Calculated properties

Within r2SCAN, from the elastic constants, LaNiAsO6 in P6322 is found to have a polycrystalline longitudinal sound velocity of 6.64 km/s, a polycrystalline shear wave velocity v_s of 3.32 km/s and a Debye characteristic temperature from elastic data of 482 K.